First-principles data

PuAmO3 in Pnma by r²SCAN+U -> computed band gap 0.00 eV
palladium germanide Pd4Ge in No. 65 by r2SCAN -> mean interband ε2 from 800 to 2500 nm 26
Ca-Mg-Pd compound CaMgPd in No. 189 by r2SCAN -> volume 22.3 Å³ per atom
Mg4In3Bi in Pmma by r2SCAN -> volume 23.9 Å³ per atom
Ba-Y-Pt compound BaYPt in No. 129 by r2SCAN -> net spin moment (with spin-orbit coupling) 0.25 μB per formula unit
Ca3Pt4In7 in C2/m by r2SCAN -> volume 22.4 Å³ per atom
BiIn2Se4I in No. 62 by r²SCAN+rVV10 -> distance to the next valence band 0.00 eV
francium rubidium cadmium antimonide Fr2Rb2CdSb2 in No. 166 by r²SCAN+rVV10 -> nearest neighbours (Cd–Sb) 2.65 Å, nearest neighbours (Rb–Sb) 3.83 Å, nearest neighbours (Fr–Sb) 3.93 Å